Within r2SCAN meta-GGA, GeNTi6 (space group R-3m) is found to have a states at the Fermi level per eV per atom of its element (Ti 3d) of 0.55, a states at the Fermi level per eV per atom of its element (Ge 4s) of 0.004, a states at the Fermi level per eV per atom of its element (Ge 4p) of 0.049 and a states at the Fermi level per eV per atom of its element (N 2p) of 0.030.
Au4PdSc (space group C2/m) was studied in r2SCAN meta-GGA, where its states at the Fermi level per eV per atom of its element (Sc 3d) equals 0.88, its states at the Fermi level per eV per atom of its element (Pd 4d) equals 0.28 and its states at the Fermi level per eV per atom of its element (Au 5d) equals 0.076.
Within r2SCAN meta-GGA, Fe3Ir2 (space group C2/m) is found to have a states at the Fermi level per eV per atom of its element (Fe 3d) of 0.59 and a states at the Fermi level per eV per atom of its element (Ir 5d) of 0.47.
Within r2SCAN meta-GGA, IrSn2Y3 (space group Pnma) is found to have a states at the Fermi level per eV per atom of its element (Y 4d) of 0.51, a states at the Fermi level per eV per atom of its element (Ir 5d) of 0.26, a states at the Fermi level per eV per atom of its element (Sn 5s) of 0.011 and a states at the Fermi level per eV per atom of its element (Sn 5p) of 0.24.
Within r2SCAN meta-GGA, La2P7Ru12 (space group P-6) is found to have a states at the Fermi level per eV per atom of its element (La 5d) of 0.34, a states at the Fermi level per eV per atom of its element (La 4f) of 0.073, a states at the Fermi level per eV per atom of its element (Ru 4d) of 0.53 and a states at the Fermi level per eV per atom of its element (P 3p) of 0.14.
Within r2SCAN meta-GGA, ZrAgAl (space group Pnma) is found to have a states at the Fermi level per eV per atom of its element (Zr 4d) of 0.69, a states at the Fermi level per eV per atom of its element (Ag 4d) of 0.063 and a states at the Fermi level per eV per atom of its element (Al 3p) of 0.20.
Within r2SCAN meta-GGA, MgNi3Si2 (space group P6/mmm) is found to have a states at the Fermi level per eV per atom of its element (Ni 3d) of 0.67 and a states at the Fermi level per eV per atom of its element (Si 3p) of 0.36.
Within r2SCAN+U+rVV10, Fr2I6Mn (space group Fm-3m) is found to have a states at the Fermi level per eV per atom of its element (Mn 3d) of 0.13 and a states at the Fermi level per eV per atom of its element (I 5p) of 0.81.
Within r2SCAN+rVV10, AgBi2In3 (space group Cmcm) is found to have a states at the Fermi level per eV per atom of its element (Ag 4d) of 0.050, a states at the Fermi level per eV per atom of its element (In 5s) of 0.12, a states at the Fermi level per eV per atom of its element (In 5p) of 0.22, a states at the Fermi level per eV per atom of its element (Bi 6s) of 0.031 and a states at the Fermi level per eV per atom of its element (Bi 6p) of 0.44.
Within r2SCAN meta-GGA, La3Ni2Ag4 (space group C2/m) is found to have a states at the Fermi level per eV per atom of its element (La 5d) of 1.01, a states at the Fermi level per eV per atom of its element (La 4f) of 0.10, a states at the Fermi level per eV per atom of its element (Ni 3d) of 0.36 and a states at the Fermi level per eV per atom of its element (Ag 4d) of 0.038.
Within r2SCAN+rVV10, Y6Si2SbTe3 (space group C2/m) is found to have a states at the Fermi level per eV per atom of its element (Y 4d) of 0.33, a states at the Fermi level per eV per atom of its element (Si 3p) of 0.068, a states at the Fermi level per eV per atom of its element (Sb 5s) of 0.001, a states at the Fermi level per eV per atom of its element (Sb 5p) of 0.060, a states at the Fermi level per eV per atom of its element (Te 5s) of 0.001 and a states at the Fermi level per eV per atom of its element (Te 5p) of 0.046.
BaAg3Sb2 (space group C2/m) was studied in r2SCAN+rVV10, where its states at the Fermi level per eV per atom of its element (Ba 5d) equals 0.19, its states at the Fermi level per eV per atom of its element (Ag 4d) equals 0.048, its states at the Fermi level per eV per atom of its element (Sb 5s) equals 0.025 and its states at the Fermi level per eV per atom of its element (Sb 5p) equals 0.37.
Ru5TaZr4 (space group P4/mmm) was studied in r2SCAN meta-GGA, where its states at the Fermi level per eV per atom of its element (Zr 4d) equals 0.27, its states at the Fermi level per eV per atom of its element (Ta 5d) equals 0.61 and its states at the Fermi level per eV per atom of its element (Ru 4d) equals 0.47.
GaSe3Ti (space group P21/m) was studied in r2SCAN+rVV10, where its states at the Fermi level per eV per atom of its element (Ga 4s) equals 0.023, its states at the Fermi level per eV per atom of its element (Ga 4p) equals 0.013, its states at the Fermi level per eV per atom of its element (Ti 3d) equals 0.65 and its states at the Fermi level per eV per atom of its element (Se 4p) equals 0.038.
Within r2SCAN meta-GGA, InMgPd2 (space group P4/mmm) is found to have a states at the Fermi level per eV per atom of its element (Pd 4d) of 0.23, a states at the Fermi level per eV per atom of its element (In 5s) of 0.092 and a states at the Fermi level per eV per atom of its element (In 5p) of 0.42.
Within r2SCAN meta-GGA, AsIn2Y5 (space group I4/mcm) is found to have a states at the Fermi level per eV per atom of its element (Y 4d) of 0.81, a states at the Fermi level per eV per atom of its element (In 5s) of 0.015, a states at the Fermi level per eV per atom of its element (In 5p) of 0.20, a states at the Fermi level per eV per atom of its element (As 4s) of 0.016 and a states at the Fermi level per eV per atom of its element (As 4p) of 0.058.
gersdorffite-P213 (AsNiS) was studied in r2SCAN meta-GGA, where its states at the Fermi level per eV per atom of its element (Ni 3d) equals 0.80, its states at the Fermi level per eV per atom of its element (As 4s) equals 0.088, its states at the Fermi level per eV per atom of its element (As 4p) equals 0.24 and its states at the Fermi level per eV per atom of its element (S 3p) equals 0.31.
Within r2SCAN meta-GGA, PdGe2 (space group Pnnm) is found to have a states at the Fermi level per eV per atom of its element (Pd 4d) of 0.17, a states at the Fermi level per eV per atom of its element (Ge 4s) of 0.044 and a states at the Fermi level per eV per atom of its element (Ge 4p) of 0.36.
Within r2SCAN meta-GGA, CLa6Rh3 (space group P21/c) is found to have a states at the Fermi level per eV per atom of its element (La 5d) of 0.70, a states at the Fermi level per eV per atom of its element (La 4f) of 0.063, a states at the Fermi level per eV per atom of its element (Rh 4d) of 0.20 and a states at the Fermi level per eV per atom of its element (C 2p) of 0.23.
Within r2SCAN meta-GGA, YbAg2Si2 (space group I4/mmm) is found to have a states at the Fermi level per eV per atom of its element (Yb 5d) of 0.30, a states at the Fermi level per eV per atom of its element (Yb 4f) of 1.09, a states at the Fermi level per eV per atom of its element (Ag 4d) of 0.062 and a states at the Fermi level per eV per atom of its element (Si 3p) of 0.29.
Within r2SCAN meta-GGA, GeHfIr (space group Pnma) is found to have a states at the Fermi level per eV per atom of its element (Hf 5d) of 0.81, a states at the Fermi level per eV per atom of its element (Ir 5d) of 0.61, a states at the Fermi level per eV per atom of its element (Ge 4s) of 0.014 and a states at the Fermi level per eV per atom of its element (Ge 4p) of 0.22.
Co3Fe4 (space group R-3m) was studied in r2SCAN meta-GGA, where its states at the Fermi level per eV per atom of its element (Fe 3d) equals 0.33 and its states at the Fermi level per eV per atom of its element (Co 3d) equals 0.26.
AgSn3Y3 (space group C2/m) was studied in r2SCAN meta-GGA, where its states at the Fermi level per eV per atom of its element (Y 4d) equals 0.81, its states at the Fermi level per eV per atom of its element (Ag 4d) equals 0.060, its states at the Fermi level per eV per atom of its element (Sn 5s) equals 0.014 and its states at the Fermi level per eV per atom of its element (Sn 5p) equals 0.21.
Within r2SCAN meta-GGA, BaMgSn3 (space group I4mm) is found to have a states at the Fermi level per eV per atom of its element (Ba 5d) of 0.25, a states at the Fermi level per eV per atom of its element (Sn 5s) of 0.061 and a states at the Fermi level per eV per atom of its element (Sn 5p) of 0.43.